{"formula": "the gas-phase dissociative ionization e⁻ + Te(iPr)2 → Te(iPr) + iPr⁺ + 2 e⁻", "xc": "CCSD(T)//ωB97X-D3(BJ)", "remark": "not checked against measurements; a structure keeps a stray imaginary mode", "thermochemical threshold energy at 0 K [eV]": 9.51}
{"formula": "gas-phase dissociative ionization e⁻ + Co(allyl)(CO) → Co(CO) + allyl⁺ + 2 e⁻", "xc": "B2GP-PLYP-D3(BJ)//ωB97X-D3(BJ)", "remark": "not checked against measurements", "thermochemical threshold energy at 0 K [eV]": 10.89}
{"formula": "product complex of the gas-phase reaction Si(CH3)3(OCH3) + Si(OH)(OSiH3)3 → Si(CH3)3(OSi(OSiH3)3) + CH3OH", "case": "singlet; second reactant: a molecular model of a lone silanol; surface modeled: silica", "xc": "ωB97X-D3(BJ)", "entropy at 298 K and 1 bar relative to the separated reactants [J/(mol K)]": -204.3, "total Hirshfeld charge on the first reactant's atoms [e]": 0.18}
{"formula": "Ru(0001) (clean surface)", "case": "ordered monolayer of the phosphonic acid C12H24F3O3P (R-PO(OH)2 → RPO3H* + ½ H2, R = 12,12,12-trifluorododecyl), coverage 3.97 molecules nm⁻², 1 per surface cell", "xc": "rev-vdW-DF2", "remark": "not checked against measurements", "reaction energy per molecule (from the uncoated surface and the gas, negative if favourable) [eV]": -3.02, "reaction energy per area (from the uncoated surface and the gas, negative if favourable) [eV/nm²]": -12.0, "work function of the uncoated surface [eV]": 5.34}
{"formula": "O-site N dopant in a-Ga2O3", "case": "at an O site with original Ga–O bond lengths of 1.86, 1.86 and 1.91 Å", "xc": "HISS", "remark": "a learned potential made the glass; not checked against measurements, and a related check on crystals missed; a single hole may be bound too weakly; one site in one model; includes a lasting rearrangement of the glass", "transition level below conduction band (+1/0) [eV]": 1.17, "transition level above valence band (+1/0) [eV]": 3.56}
{"formula": "SiHCH3 adsorbed on Cu(111)", "xc": "rev-vdW-DF2", "remark": "this method missed its lab check", "formation energy (against CH4(g), SiH4(g) and H2(g)) [eV]": -0.10}
{"formula": "an interstitial H2 molecule in amorphous In-Zn oxide (In:Zn = 1:2)", "case": "mean over sites beside voids", "xc": "HSE06 + transition-state theory with r²SCAN prefactors", "remark": "a learned potential made the glass; not checked against measurements", "log10 of the lowest-barrier hop's rate per second (charge 0, H2 moves to another place, at 100 °C)": -2.9, "log10 of the lowest-barrier hop's rate per second (charge 0, H2 moves to another place, at 250 °C)": 1.5, "log10 of the lowest-barrier hop's rate per second (charge 0, H2 moves to another place, at 400 °C)": 3.9}
{"formula": "gas-phase DEA reaction e⁻ + SrCl → Sr + Cl⁻", "xc": "CCSD(T)//ωB97X-D3(BJ)", "remark": "not checked against measurements", "thermochemical threshold energy at 0 K [eV]": 0.63}
{"formula": "gaseous SeHEt", "case": "name: ethylhydridoselenium", "xc": "r²SCAN-D4//ωB97X-D3(BJ)", "remark": "not checked against measurements; the ion is at best metastable", "adiabatic electron affinity (the anion is in loosely held pieces) [eV]": -0.15, "anion vertical detachment energy (the anion is in loosely held pieces) [eV]": 2.26}
{"formula": "amorphous Al2O3 with 7.2 OH per nm²", "case": "C atom (in CHF2; bonded to H and 2 F, and to O of the surface) of reacted CF2 (turned into CH2F2O (with H2O from the slab, with no bond to the surface)), coverage 0.90 per nm²", "xc": "HSE06 ΔSCF on r²SCAN+rVV10 geometries", "remark": "not checked against measurements; one small patch, and a learned potential made the glass; the surface is metastable, as it has a lower form; other products may be lower", "core-level C 1s binding-energy shift (relative to C bonded to 2 F in gaseous CF2) [eV]": -0.91}
{"formula": "ScI2/ScSi(010) (Sc/Si-terminated, axis convention c < a < b)", "xc": "rev-vdW-DF2", "remark": "this method missed its lab check", "formation energy (against Sc(s), HI(g) and H2(g)) [eV]": -5.05}
{"formula": "pre-reactive complex for the protonolysis reaction MoO2Br2 + HCOOH → MoO2(HCOO)Br + HBr in the gas phase", "case": "multiplicity = 1", "xc": "ωB97X-D3(BJ)", "H-Br distance (bond that the reaction forms) [Å]": 4.15, "H-Br Mayer bond order (bond that the reaction forms)": 0.00}
{"formula": "gas-phase protolysis Ru(C2H5)Cp(CO)2 + HCl → Ru(C2H5)Cl(CO)2 + CpH", "xc": "transition-state theory with Eckart tunneling on ωB97M-V//ωB97X-D3(BJ) (ωB97X-V for some structures)", "remark": "this method missed its lab check on rates; part of the path wasn't followed, so the barrier may be higher; a lower saddle may exist", "log10 of the rate constant in cm³ molecule⁻¹ s⁻¹ (100 °C, high-pressure limit)": -32.2, "log10 of the rate constant in cm³ molecule⁻¹ s⁻¹ (200 °C, high-pressure limit)": -28.2, "log10 of the rate constant in cm³ molecule⁻¹ s⁻¹ (300 °C, high-pressure limit)": -25.5, "log10 of the rate constant in cm³ molecule⁻¹ s⁻¹ (400 °C, high-pressure limit)": -23.6}
{"formula": "Co(CO)3(NO)/CoAl(110) with mixed Al/Co termination", "xc": "detailed balance with unit sticking on RPBE//rev-vdW-DF2", "remark": "the same calculation in rev-vdW-DF2 missed its lab check on binding energies; some starts fell apart, so it may be short-lived", "log10 of the desorption rate constant in s⁻¹ (200 °C)": 7.0, "log10 of the desorption rate constant in s⁻¹ (300 °C)": 9.0, "log10 of the desorption rate constant in s⁻¹ (400 °C)": 10.3}
{"formula": "the gas-phase dissociation Rh(hfac)(CO)⁺ → Rh(CO)⁺ + hfac", "case": "hfac: hexafluoroacetylacetonato", "xc": "ωB97M-V//ωB97X-D3(BJ)", "remark": "not checked against measurements", "dissociation energy at 0 K [eV]": 2.90}
{"formula": "amorphous indium gallium zinc oxide with an atomic ratio of In:Ga:Zn = 3:1:2", "case": "O atom (neighbours Zn at 1.95 Å (which has 4 O), Zn at 2.06 Å (4 O), In at 2.19 Å (5 O), In at 2.23 Å (6 O); 2.4 Å from the defect) at interstitial H (charge 0; as H on metal; nearest metals Zn at 1.8 Å, In at 2.3 Å, In at 2.8 Å, Zn at 3.0 Å and Ga at 3.1 Å)", "xc": "HSE06 on r²SCAN geometries", "remark": "a learned potential made the glass; the structure isn't a minimum in HSE06; this form is never the stable one in HSE06", "net s spin on the atom (in its PAW sphere) [electrons]": 0.006, "net p spin on the atom (in its PAW sphere) [electrons]": 0.068}